First-principles data

| compound | space group | system | method | DOS within ~0.2 eV of EF [states/eV per atom] |
|---|---|---|---|---|
| NbPt4Pd2 | - | (110) film, about 11 Å thick (on the ordered crystal's own axes), with Ni for the outermost Pd | LDA | 0.866 |
| Hf3 S6 Te4 Zr2 | Cm | nanosheet, 2-layer stack | rVV10 | 0.158 |